DFT results

## germanium telluride (GeTe) (R3m), polar rhombohedral structure, in compression along [2-1-10], other stresses relaxed
r²SCAN results
remark: past the first instability in r2SCAN
minimum Ge–Te distance at maximum stress among atoms that are neighbors in the unstrained crystal: 2.65 Å
maximum Ge–Te bond length at peak stress (bonds as defined in the unstrained crystal): 3.75 Å